First-principles data

| crystal | system | functional | remark | ⁷¹Ga C_Q [MHz] | quadrupolar asymmetry |
|---|---|---|---|---|---|
| a-InGaZnO₄ at a low density of 5.53 g/cm³ | Ga atom (with a share of the trapped electrons; neighbours O at 1.87, 1.87 and 1.93 Å; nearest metal In at 2.59 Å; 1.82 Å from the defect) at an O vacancy (charge 0; the missing O was bonded to 3 In and 1 Ga; nearest metals In at 1.5 Å, Ga at 1.8 Å, In at 2.6 Å, In at 2.7 Å and Ga at 3.2 Å) | r2SCAN | such values missed their lab check; a learned potential made the glass; includes a lasting rearrangement of the glass | -21.7 | 0.61 |